Calculated properties

With SevenNet-l3i5 (machine-learned potential), we obtain for Mg₂Hg₂Se₃Te [P3m1, #156] a Voigt–Reuss–Hill shear modulus of 13.19 GPa, a VRH-averaged elastic modulus E of 35.57 GPa, a single-crystal elastic constant C11 of 58.05 GPa, a single-crystal elastic constant C12 of 33.41 GPa, a single-crystal elastic constant C13 of 26.41 GPa and a single-crystal elastic constant C33 of 64.02 GPa. Calculations on Nb₂InB₂ [Cmmm, #65] with PET-MAD-S 1.6 (machine-learned potential) yield a Voigt–Reuss–Hill shear modulus of 52.60 GPa, a VRH-averaged elastic modulus E of 138.7 GPa, an isotropic Poisson ratio (VRH) of 0.319, a longitudinal wave speed c_L in a polycrystal of 5.028 km s⁻¹, a transverse wave speed c_T in a polycrystalline solid of 2.594 km s⁻¹ and a Debye temperature from elastic constants of 361.5 K. With PET-OMAD-S (machine-learned potential), we obtain for MoW₃N₄ [Amm2, #38] a Voigt–Reuss–Hill shear modulus of 114.2 GPa, a VRH-averaged elastic modulus E of 309.1 GPa, an isotropic Poisson ratio (VRH) of 0.353, a longitudinal wave speed c_L in a polycrystal of 5.879 km s⁻¹, a transverse wave speed c_T in a polycrystalline solid of 2.804 km s⁻¹ and a Debye temperature from elastic constants of 435.1 K. Calculations on lonsdaleite (C) [P63/mmc] with GGA-PBEsol yield a Voigt–Reuss–Hill shear modulus of 533.0 GPa, a VRH-averaged elastic modulus E of 1147 GPa, a single-crystal elastic constant C11 of 1217 GPa, a single-crystal elastic constant C12 of 108.3 GPa, a single-crystal elastic constant C13 of 18.07 GPa and a single-crystal elastic constant C33 of 1339 GPa. As measured, C (diamond, Fd-3m) has a shear modulus of 535 GPa (isotropic average) and a Young's modulus of 1200 GPa (natural diamond). Calculations on RbBeSb [P6̄m2, #187] with PET-OMAD-S (machine-learned potential) yield a Voigt–Reuss–Hill shear modulus of 24.16 GPa, a VRH-averaged elastic modulus E of 57.85 GPa, a single-crystal elastic constant C11 of 91.10 GPa, a single-crystal elastic constant C12 of 19.40 GPa, a single-crystal elastic constant C13 of 7.58 GPa and a single-crystal elastic constant C33 of 50.49 GPa. With GGA-PBEsol, we obtain for Ag₂GaInS₄ [I4̄, #82] a Voigt–Reuss–Hill shear modulus of 18.65 GPa, a VRH-averaged elastic modulus E of 51.24 GPa, a single-crystal elastic constant C11 of 84.02 GPa, a single-crystal elastic constant C12 of 60.82 GPa and a single-crystal elastic constant C13 of 59.67 GPa. Calculations on Y₂Si₂Se₇ [C2/m, #12] with SevenNet-l3i5 (machine-learned potential) yield a Voigt–Reuss–Hill shear modulus of 15.92 GPa, a VRH-averaged elastic modulus E of 42.03 GPa, an isotropic Poisson ratio (VRH) of 0.320, a longitudinal wave speed c_L in a polycrystal of 3.846 km s⁻¹, a transverse wave speed c_T in a polycrystalline solid of 1.979 km s⁻¹ and a Debye temperature from elastic constants of 214.2 K. With MACE-MPA-0 (machine-learned potential), we obtain for Zr₃ScAu₄ [I4mm, #107] a Voigt–Reuss–Hill shear modulus of 39.45 GPa, a VRH-averaged elastic modulus E of 106.4 GPa, a highest phonon frequency at q = 0 for the cell used in the calculation of 200.7 cm^-1, an isotropic Poisson ratio (VRH) of 0.348, a longitudinal wave speed c_L in a polycrystal of 3.838 km s⁻¹ and a transverse wave speed c_T in a polycrystalline solid of 1.851 km s⁻¹.